1. otherwise H-passivated Si(001)-(2×1) surface, band of the Si-H stretch of SiH bonded to three Si (one mode per cell) at the reacting site after the step Si2H6(g) → Si2H5* + H* (at the two atoms of one dimer (bare Si and bare Si)), cell area 2.4 nm²: PBEsol (remark: not checked against measurements; the product may have lower forms; rough, from few k-points) in-plane infrared intensity Ix + Iy per cell 14 km/mol